DFT results

## P-3m1 HfS2(0001) on I-42d AgAlTe2(101)
r2SCAN+rVV10 with HSE06 band edges results
valence offset (film less substrate): -1.22 eV
conduction offset (film less substrate): -1.34 eV

## R-3m B6As(10-11) on P-43m Cu3TaS4(110)
r2SCAN+rVV10 results
work of separation: 1.68 J/m²
shortest distance across: 1.93 Å
interface dipole: 1.56 eV

## Sn(100) on N-terminated TaN(0001) (tungsten carbide structure)
r2SCAN+rVV10 results
work of separation: 2.08 J/m²
work of adhesion (at most twice the metal's surface energy): 1.19 J/m²
contact angle: 0 degrees
spacing: 1.96 Å

## 2D heterostructure GeI₂/MoSe₂
r2SCAN+rVV10 with HSE06 band edges results
remark: this method failed a lab check: barrier for holes
hole barrier from the lower sheet into the upper: 0.645 eV

## cubic NbN(100)/cubic KZnF₃(100) interface
r2SCAN+rVV10 results
shortest distance across: 2.10 Å
interface dipole: -0.515 eV

## α-Al(111)/rhombohedral MgPSe₃(0001) interface, lattice match 2
r2SCAN+rVV10 results
shortest distance across: 2.36 Å
interface dipole: -1.25 eV

## Fd-3m ZnRh2O4(100) on P42/nmc HgI2(001)
r2SCAN+rVV10 with HSE06 band edges results
valence offset (film less substrate): -0.748 eV
conduction offset (film less substrate): 0.416 eV

## ZnSe(001)/YSi interface
r2SCAN with HSE06 band edges results
remark: this method failed a lab check: a barrier's change between two contacts on one III–V crystal; this method failed a lab check: a barrier's change between two nitrides or other such compounds on Si or Ge
electron barrier: 0.800 eV
hole barrier: 1.49 eV

## film of SnSr on amorphous ZrO₂
r²SCAN results
remark: a learned potential made the glass
work function of the parted electrode: 2.65 eV
unrelaxed work of separation: 1.98 J/m²

## Pm-3m ScPt3(100) on C2/m As2Te3(100)
r2SCAN+rVV10 results
remark: this method failed a lab check: work of separation
work of separation: 2.08 J/m²

## film of cubic HfC(100) on rhombohedral CsGeI₃(112̄0)
r2SCAN+rVV10 with HSE06 band edges results
remark: this method failed a lab check: a barrier's change between two metals on one substrate
electron barrier: -0.0499 eV
hole barrier: 1.12 eV

## cubic HfO₂(110)/orthorhombic ThS₂(011) interface
r2SCAN+rVV10 results
work of separation: 2.03 J/m²
shortest distance across: 2.29 Å
interface dipole: -1.53 eV